HSE run on ScAuSn in Pnma (remark: doubtful: it includes the strain energy of another functional's geometry) finished: energy relative to the P-62m structure = 15.19 meV/atom